DFT results

uncovered Ru(0001) versus amorphous Si3N4 with surface densities of 4.3 F and 4.3 NH per nm², initial uptake of (1-ethyl-1,4-cyclohexadiene)(ethylbenzene)ruthenium with no inhibitor, under 10 Pa of precursor | transition-state theory on rev-vdW-DF2//r2SCAN+rVV10 (no better than guessing on published processes) (remark: this method missed its lab check on sticking probabilities; first steps on ideal surfaces, not a film's selectivity; one patch of a glass that a learned potential made; the limits are for a further step that takes 1 s or no time; the slab has a lower form; this approach missed its lab check on selectivity; uptake on Ru(0001) may be too high; uptake on fluorinated Si3N4 is rough) | lower limit of log10 of the uptake rate on Ru(0001) over that on fluorinated Si3N4 (150 °C): 16.4 | lower limit of log10 of the uptake rate on Ru(0001) over that on fluorinated Si3N4 (250 °C): 14.4 | lower limit of log10 of the uptake rate on Ru(0001) over that on fluorinated Si3N4 (350 °C): 13.0 | upper limit of log10 of the uptake rate on Ru(0001) over that on fluorinated Si3N4 (150 °C): 19.7 | upper limit of log10 of the uptake rate on Ru(0001) over that on fluorinated Si3N4 (250 °C): 16.8 | upper limit of log10 of the uptake rate on Ru(0001) over that on fluorinated Si3N4 (350 °C): 14.8